1. a 5-layer stack of BN in Ab Ba Cb Ba Ab stacking, sites lettered from the bottom, anions in capitals: DFT (LDA) (remark: not checked against measurements; the LDA lacks long-range dispersion) interlayer binding energy (per interface) 10.14 meV/Å²